DFT results

Crystal  Space group  Case  Theory  Remark  Result
Mn2ZnS3  Immm  +3% uniaxial strain along [001]  DFT-LDA  not the ground state  DOS near EF (about ±0.2 eV) 0.562 states/eV per atom; spin polarisation in the vicinity of the Fermi level -21.65 %; max. atomic spin moment ms 3.850 μ_B
MgAlSi  P4/nmm  on the lattice of NaAlSi  DFT (PBEsol)  -  DOS near EF (about ±0.2 eV) 0.380 states/eV per atom
NbTiSr2O6  P4/mmm, #123  +0.8% [001] uniaxial strain  r2SCAN meta-GGA  -  DOS near EF (about ±0.2 eV) 0.196 states/eV per atom
CoMo  R-3m, #166  -  r2SCAN meta-GGA  not the ground state  DOS near EF (about ±0.2 eV) 0.840 states/eV per atom; mean carrier speed at the Fermi energy 4.962 10⁵ m/s; spin polarisation in the vicinity of the Fermi level -6.11 %; max. atomic spin moment ms 1.655 μ_B
TaMoS4  P-6m2  -  LAK  -  DOS near EF (about ±0.2 eV) 0.366 states/eV per atom
HfRhGe  P-62m  +2% uniaxial strain along [0001], other dimensions held  DFT (PBE)  -  DOS near EF (about ±0.2 eV) 0.644 states/eV per atom; strain-induced change in total energy 4.698 meV atom⁻¹; σ (uniaxial, tension positive) 4.540 GPa
AlAg3  Fm-3m, #225  -  DFT (PBE)  -  DOS near EF (about ±0.2 eV) 0.255 states/eV per atom; mean carrier speed at the Fermi energy 13.66 10⁵ m/s
TaP  Fm-3m  -  WC  -  DOS near EF (about ±0.2 eV) 0.684 states/eV per atom; mean carrier speed at the Fermi energy 7.179 10⁵ m/s; ΔE relative to the WC-type structure 527.5 meV atom⁻¹
MoNbS4  Pm, #6  -  LAK  -  DOS near EF (about ±0.2 eV) 0.422 states/eV per atom
CoBi2GeO6  R3  -2.25% biaxial strain in the (0001) plane, other dimensions held  DFT (PBE)  -  DOS near EF (about ±0.2 eV) 0.607 states/eV per atom; spin polarisation in the vicinity of the Fermi level -99.64 %; max. atomic spin moment ms 2.477 μ_B
Sn3Ge2Si  Cm, #8  -2.4% [100] uniaxial strain  r2SCAN meta-GGA  -  DOS near EF (about ±0.2 eV) 0.041 states/eV per atom; strain-induced change in total energy 5.862 meV atom⁻¹; σ (uniaxial, tension positive) -2.671 GPa
MoSnO4F2  Pmmm, #47  external pressure of 4 GPa  WC  -  DOS near EF (about ±0.2 eV) 0.234 states/eV per atom
NaCl-type SnAs  -  external pressure of 4 GPa  DFT (PBEsol)  -  DOS near EF (about ±0.2 eV) 0.295 states/eV per atom; mean carrier speed at the Fermi energy 15.64 10⁵ m/s; Drude ħω_p (rms average over x, y and z) 9.197 eV; directionally averaged resistivity–mean free path product 8.965 10⁻¹⁶ Ω m²
NbCoSe4  P-6m2, #187  -1% biaxial strain parallel to (0001)  vdW-DF-C09  -  DOS near EF (about ±0.2 eV) 0.761 states/eV per atom; strain-induced change in total energy 2.155 meV atom⁻¹; average in-plane normal stress (+ tensile, − compressive) -1.976 GPa
Si5C2Ge3  I-4m2  +3% biaxial strain in the (001) plane  DFT (PBEsol)  -  DOS near EF (about ±0.2 eV) 0.098 states/eV per atom
ordered Ta0.25Nb0.75C  C2/m, #12  external pressure of 4.5 GPa  DFT (PBEsol)  -  DOS near EF (about ±0.2 eV) 0.350 states/eV per atom